## NiIrSbO6 [P4_2nm, tetragonal]
r2SCAN+U results
incompressibility: 215 GPa

## Sc5Co4Pd6Al4Sb [I-4], (110) surface
r²SCAN results
surface energy σ: 1.65 J m-2